Computed values

LiAlMo2O8 [#2], (001) slab, against: CdTe | band alignment (HSE06, as a correction to r2SCAN+rVV10) (remark: about 1.6 eV more on a face of like energy) | hole barrier height Φ_h from CdTe (HSE06): 2.79 eV